Computed values

| compound | symmetry | system | method | result |
|---|---|---|---|---|
| rhombohedral Sr14Sn3As12 | R3 | (11-20) surface plane, top layer As, then Sr, from the bulk band edges | hybrid DFT (HSE06) | valence band maximum below the vacuum level 3.92 eV |
| monoclinic SrMg11Ag | C2/m | (010) surface plane, top layer a half-occupied layer of Mg, then 2 Mg and 2 Mg and, on the other side, top layer a half-occupied layer of Mg, then SrMgAg | DFT (r2SCAN) | average surface energy 0.83 J m-2; mean tensile surface stress averaged over in-plane directions 0.5 N/m |
| monoclinic Ca3IrO6 | P21/c | (010) surface plane, top layer O, then O, from the bulk band edges | hybrid DFT (HSE06) | valence band maximum below the vacuum level 6.69 eV |
| monoclinic YAl3N4 | Cm | N_i | r2SCAN with HSE06 band edges | (+2/+3) defect level above the top of the valence band 0.45 eV; (+2/+3) defect level below the bottom of the conduction band 3.26 eV; (-1/0) defect level above the top of the valence band 2.03 eV; (-1/0) defect level below the bottom of the conduction band 1.68 eV; (-3/-1) defect level above the top of the valence band 3.52 eV; (-3/-1) defect level below the bottom of the conduction band 0.19 eV |